At the HSE06@PBE level, B1 KI (at 3 GPa) shows a calculated band gap of 5.26 eV. Experiment gives KI (Fm-3m) at ambient pressure a band gap of 6.3 eV.